Simulation summary

| Formula | Case | Theory | Remark | Atoms-in-molecules (AIM) charge on that oxygen atom [e] |
|---|---|---|---|---|
| amorphous gallium zinc oxide (Ga:Zn = 1:2 in atomic ratio) with interstitial oxygen | charge -1, with O bonded to Zn at 1.83 Å, Zn at 1.94 Å, Zn at 1.97 Å | r2SCAN meta-GGA | a learned potential made the glass | -1.22 |